{"compound": "RhCo4Ga5", "space_group": "P4/mmm", "method": "HSE06", "net moment [μB per atom]": 0.35}
{"compound": "CuZnS2O8", "space_group": "C2/m", "system": "ε_biax = +0.75% in the (001) plane", "method": "HISS", "net moment [μB per atom]": 0.08}
{"compound": "Co4Ni", "space_group": "Immm", "method": "vdW-DF-cx", "net moment [μB per atom]": 1.39}
{"compound": "MnCo2B4", "space_group": "Immm", "system": "spins up-down-up-down", "method": "LDA", "net moment [μB per atom]": 0.00}
{"compound": "Pb2RuBiO6", "space_group": "Fm-3m", "method": "r2SCAN+rVV10", "net moment [μB per atom]": 0.30}
{"compound": "TiCrIrZn", "space_group": "F-43m", "system": "uniaxial ε_[001] = -3%, ε_⊥ = 0", "method": "r2SCAN-L", "net moment [μB per atom]": 0.74}
{"compound": "FePd2Cu", "space_group": "I4/mmm", "system": "magnetic moments in a 90° spiral", "method": "WC", "net moment [μB per atom]": 0.00}
{"compound": "ScIrCoGe", "space_group": "F-43m", "system": "at 15 GPa", "method": "LDA", "remark": "doubtful: a reported test of magnetic order or of stability may not show what is said of it", "net moment [μB per atom]": 0.23}